First-principles data

According to rev-vdW-DF2, atomic fluorine incorporated interstitially just below the Si-terminated (111) facet of NiSi₂ (the most weakly bound atom of an adsorbed layer of 9.8 F atoms/nm² (5 per cell), with the others left on the surface, most stable site up to 2.58 Å deep) has a height of the fluorine atom over the uppermost atoms of the pristine surface of -0.45 angstrom, a minimum F–Si interatomic distance of 1.70 angstrom, a minimum F–Ni interatomic distance of 2.13 angstrom, a distance between F and its nearest F neighbour in the adsorbed layer of 2.56 angstrom and a F Bader charge of -0.87 e.

At the HSE06 on r2SCAN+rVV10 geometries level, O-deficient, Sr-doped monoclinic ZrO₂ (P21/c), 6.25% of cation sites holding Sr and 3.12% of O sites empty for charge neutrality (clamped to the polar phase's (001) plane at +2% biaxial strain, in its own lowest orientation, one quasi-random Zr30Sr2O62 cell) (remark: not checked against measurements; the monoclinic phase is strongly distorted) shows a highest occupied energy level vs. that of the ferroelectric Pca2_1 film, aligned on the anions of 0.01 eV and an E_CBM − E_CBM(polar Pca21 film), aligned at the anions of 0.00 eV.

At the DFT (PBEsol) level, AFE Pbca Hf₀.₅Zr₀.₅O₂ containing substitutional N (3.12% of anion sites) and compensating O vacancies (1.56% of O sites) (clamped to the polar phase's (111) plane at 0% biaxial strain, in its own lowest orientation, one quasi-random Hf16Zr16O61N2 cell) (remark: not checked against measurements) shows a min(apc, bpc, cpc) of 5.031 angstrom, a middle pseudocubic lattice parameter of 5.072 angstrom and a longest pseudocubic lattice parameter of 5.232 angstrom.

According to optB88-vdW//rev-vdW-DF2, COOH adsorbed on Ir(111) precovered with 1.9 (EtCp) per nm² (1.61 nm² cell) (remark: the same calculation in rev-vdW-DF2 missed its lab check on clean surfaces; the clean surface's cell may differ in width) has a coverage-induced change in adsorption energy from the clean surface (positive if weaker) of -0.02 eV.

According to DFT (r2SCAN), gallium impurity atoms dissolved in TaSi₂ in P6₂22, No. 180 (rich limits set by the pure elements or spontaneous vacancies, ignoring other compounds) (remark: not checked against measurements) has an equilibrium interstitial diffusion activation energy Q in the Ta-rich limit, measured from its lowest-energy site of 5.44 eV and an equilibrium interstitial diffusion activation energy Q in the Si-rich limit, measured from its lowest-energy site of 4.75 eV.

At the DFT (r2SCAN) level, a Ge dangling bond (backed by three Ge) near the interface of GeO2 on Ge(001) (1.5 Å into the Ge from interface 2, total charge -1, reaction: Ge-H → H in one of that atom's back bonds) (remark: one path at one site in one model; not checked against measurements) shows an energy of the transition state relative to the neutral passivated site alone and an electron at the conduction edge of Ge of 1.42 eV and an energy of the final state relative to the neutral passivated site alone and an electron at the conduction edge of Ge of 1.05 eV.

At the PBEsol ΔSCF on r2SCAN+rVV10 geometries level, a Si atom (in BrSi; bonded to Br, and to 4 Mo of the surface) of reacted SiBr4 (split into BrSi (on Mo) and 3 × Br (on Mo)) on pristine Mo(110) (coverage 0.89 per nm²) (remark: not checked against measurements; other products may be lower) shows a XPS chemical shift of Si 2p3/2 vs. Si bonded to 4 Br in SiBr₄(g) (adsorbate-free surface work function added) of -5.49 eV.

At the RPBE//r2SCAN+rVV10 level, the etch step *Zr + *NH2 + HF(g) → *Zr-F + NH3(g) (HF turning NH2 into NH3; once the site has reacted with 2 HF) on bare (100) facet of ZrN (1.36 nm² cell) (remark: not checked against measurements) shows a pre-reaction adsorption energy, negative for a bound state of -0.37 eV and a reaction energy from the separated reactants to the separated products of -0.78 eV.

According to HSE06 on r2SCAN geometries, an In atom (bonded to 4 O; 3.35 Å from the defect) at an O vacancy holding one H (charge +1; as H on metal; the missing O was bonded to 2 In and 1 Zn; nearest metals Zn at 2.0 Å, In at 2.1 Å, In at 2.5 Å, Zn at 2.8 Å and Zn at 3.2 Å) in amorphous In-Zn oxide (In:Zn = 1:5) (remark: such values missed their lab check, which had only other elements; a learned potential made the glass) has a ¹¹⁵In C_Q of 211 MHz.

At the PBEsol on r2SCAN geometries level, Mn diffusing by the vacancy mechanism in Nb₄N₃ in I4/mmm, No. 139 (on Nb's site, paired with a vacancy of Nb) (remark: the same calculation in r2SCAN missed its lab check) shows an Ea for diffusion at constant cv of 3.20 eV.

At the rev-vdW-DF2 level, an ordered monolayer of the phosphonic acid C6H7O3P (R-PO(OH)2 → RPO3H* + ½ H2, R = phenyl) on bare Pd(111) (5.09 molecules per nm², 2 per cell) (remark: this kind of calculation missed its lab check; r2SCAN+rVV10's magnetism here may be an artefact; such changes were mostly too negative; without spin, though the layer may be magnetic) shows a work-function modification Δϕ due to the coating of -1.95 eV.

At the PBEsol ΔSCF on HSE06 geometries level, a Si atom (bonded to 4 O at 1.58 to 1.65 Å; 3.1 Å from the defect's centre; 6.1 Å into the amorphous SiO2 from the other interface) at an O vacancy (charge +2; 4.8 Å into the amorphous SiO2 from the interface) in a stack of amorphous Al2O3 on amorphous SiO2 (remark: atoms' shifts narrowly missed their lab check; one small model of the interface; atoms move off their sites; the frozen core made Si's shifts 12% too large in test molecules) shows a change in the same atom's Si 2p binding energy on introducing the defect of 1.00 eV, an initial-state term of ΔEB(Si 2p) relative to the same atom in the defect-free model of 0.98 eV and a ΔEB^final(Si 2p), screening term only, vs. the same atom without the defect of 0.02 eV.